Simulation summary

EAM (force field) gives Cu₂Au₂Ag (C2/c, monoclinic) a cell volume per atom of 15.1 Å³ per atom.
SOGGA gives ordered Ga₀.₅Al₀.₅As (R3̄m, rhombohedral) a cell volume per atom of 18.2 Å³ per atom.
HISS gives GaAl₃N₃P (Cm, monoclinic) (+3% (010) biaxial strain) a cell volume per atom of 13.2 Å³ per atom.
PBEsol gives Ca₂Cu₂BiAs (P6̄m2, hexagonal) a cell volume per atom of 21.7 Å³ per atom.
HISS predicts that Cu₅SnSi (P4/mmm, tetragonal) has a cell volume per atom of 14.1 Å³ per atom.
vdW-DF3-opt1 gives Ti₂Ru₃RhAl₂ (I4̄m2, tetragonal) a cell volume per atom of 13.7 Å³ per atom.
HSE06 gives RhP (P63/mmc) a cell volume per atom of 14.2 Å³ per atom.
LDA predicts that Sr₂ZnSi (Amm2, orthorhombic) has a cell volume per atom of 27.6 Å³ per atom.
PET-MAD-S 1.6 (machine-learned potential) predicts that MgHgIrCu₃ (R3m, rhombohedral) has a cell volume per atom of 14.7 Å³ per atom.
LDA predicts that InAl₅Sb₆ (C222, orthorhombic) has a cell volume per atom of 29.2 Å³ per atom.
SevenNet-0 (machine-learned potential) gives Mg3HgSe4 (Cmmm) a cell volume per atom of 22.0 Å³ per atom.
PET-MAD-S 1.6 (machine-learned potential) gives ScZrIr₂ (C2/m, monoclinic) a cell volume per atom of 17.3 Å³ per atom.